According to AM05, Hf2O8TiV in P-1 (remark: doubtful: it includes the strain energy of another functional's geometry) has an energy of mixing from Ti3VO8 and Hf3VO8 in the C2/m structure of 3.993 meV/atom.